Simulation summary

| Formula | Symmetry | Case | Functional | Remark | Result |
|---|---|---|---|---|---|
| monoclinic Bi<sub>3</sub>InTe<sub>6</sub> | Cm | Sb-on-Bi substitution (site 3 of 3), 1 in 9 | HSE06+D3(BJ) | - | calculated widest band gap in the vicinity of the Fermi level 0.458 eV; calculated occupied-unoccupied gap 0.458 eV |
| tetragonal Pd<sub>9</sub>Al<sub>2</sub>Bi | P4/mmm | neutral antisite Pd on the Al sublattice, 48-atom cell | r2SCAN | - | average outward movement of the atoms coordinating the defect site 0.039 Å; largest displacement magnitude among host-lattice atoms 0.208 Å |
| cubic ZrV<sub>2</sub>O<sub>7</sub> | Pa-3 | Ga-on-Zr substitution, 1 in 4 | PBEsol+U | - | total spin magnetic moment of the cell 0.997 μB; largest atomic spin magnetic moment 0.101 μB |
| monoclinic Ir<sub>3</sub>Pt | C2/m | Pd-on-Pt substitution, 1 in 9 | HSE06 | doubtful: it includes the strain energy of another functional's geometry | ΔE<sub>sub</sub> 0.02 eV |
| rhombohedral SrAu<sub>3</sub> | R-3m | (11-20)-oriented surface, 7.0 Å film | HSE06 | doubtful: it includes the strain energy of another functional's geometry | surface energy 0.71 J/m² |
| tetragonal Zr<sub>4</sub>TiZn<sub>5</sub> | P4/mmm | (110)-oriented surface, 6.9 Å film | LDA | - | calculated electronic band gap 0.00 eV |
| tetragonal PtNi<sub>12</sub>Sb<sub>3</sub> | P4/mmm | - | r2SCAN | - | formation enthalpy -0.07 eV atom⁻¹ |
| tetragonal ScPd<sub>2</sub>Cu | I4/mmm | (100)-oriented surface, 6.0 Å film | BEEF-vdW | doubtful | DOS near E<sub>F</sub> (about ±0.2 eV) 0.479 states/eV per atom |